Calculated properties

- 3C-SiC:Ge (F-43m, [Ge] = 3.0×10²¹ cm⁻³, 6.25% of Si sites), periodic doping, neutral charge state, lattice vectors held at pristine r2SCAN values, -43m symmetry at the dopant: r2SCAN (remark: not checked against measurements) mean NN distance d_NN of Ge 1.956 Å, displacement of the Ge atom from its ideal lattice site 0.00 Å, average first-nearest-neighbor (1NN) distance at the host site prior to substitution 1.887 Å